## aluminum nitride, carbon–beryllium defect pair (C_N–Be_Al), charge +1, spin 1/2, about Cs symmetry, nucleus: N with 4 Al at 1.85 to 1.91 Å, 3.16 Å from the atom with the most spin, mean of 2 alike
r2SCAN on HSE06 geometries results
remark: this charge is never the stable one
CQ(¹⁴N): -0.38 MHz
net unpaired spin inside the atomic Voronoi polyhedron: 0.039 electrons

## gallium(III) nitride, interstitial gold, charge 0, spin 1/2, about C1 symmetry, nucleus: N with 4 Ga at 1.93 to 1.98 Å, 3.08 Å from the atom with the most spin
PBEsol on HSE06 geometries results
remark: the sign means little, as η is near 1
CQ(¹⁴N): -0.39 MHz

## h-boron nitride, carbon–boron defect pair (C_N–B_N), at the measured lattice, charge 0, spin 1/2, about C1 symmetry, nucleus: N with 3 B at 1.47 to 1.48 Å, 2.76 Å from the atom with the most spin
PBEsol on HSE06 geometries results
remark: the sign means little, as η is near 1
CQ(¹⁴N): -0.25 MHz

## beta-silicon nitride, palladium substitutional on silicon, charge -3, spin 1/2, about C1 symmetry, nucleus: N with 3 Si at 1.72 to 1.77 Å, 3.14 Å from the atom with the most spin
r2SCAN on HSE06 geometries results
CQ(¹⁴N): -2.17 MHz
net unpaired spin inside the atomic Voronoi polyhedron: 0.026 electrons